DFT results

We ran HSE06@PBE on a (0 0 1)-oriented surface of rutile hafnium dioxide (4.8 Å thick film) and found that its IP is 5.98 eV.
We ran r2SCAN+D3(BJ) on a nanosheet of rhombohedral MoSeTe (R3m, rhombohedral) (1-layer) (remark: doubtful) and found that its IP is 5.72 eV.
When the (11-20) surface of KNaI2 (R-3m) (9.4 Å film) is calculated with DFT (LDA), the IP is 5.39 eV.
When a (1 1 0)-oriented surface of monoclinic potassium bisulfide (P2_1/m, monoclinic) (9.5 Å thick film) is calculated with hybrid DFT (HSE06), the IP is 5.36 eV.
When a nanosheet of monoclinic ordered Mg0.5Zn0.5I2 (P2/m, monoclinic) (number of layers: 2) is calculated with r2SCAN+D3(BJ), the IP is 6.53 eV.
When a nanosheet of monoclinic ordered Mg0.5Cd0.5I2 (C2/m, monoclinic) (number of layers: 4) is calculated with r2SCAN+D4, the IP is 6.63 eV.
We ran DFT-PBE on a (11-20)-oriented surface of rhombohedral silver indium telluride (R3m, rhombohedral) (9.3 Å thick film) and found that its IP is 5.01 eV.
When a nanosheet of tetragonal LiSbO2 (P4mm, tetragonal) (1-layer) is calculated with DFT (r2SCAN) (remark: doubtful), the IP is 5.37 eV.